Calculated properties

At the r2SCAN level, AlInGa2Sb2As2 (space group Pm) shows an energy of mixing from AlInGa2Sb4 and AlInGa2As4 in the Pm structure of 28.79 meV/atom.